At the DFT-r2SCAN level, Ag₂Ca₃Si₄ in C2/m shows a distance between nearest silicon atoms of 2.28 Å, a distance between the nearest silver and silicon atoms of 2.45 Å and a distance between the nearest calcium and silicon atoms of 3.17 Å.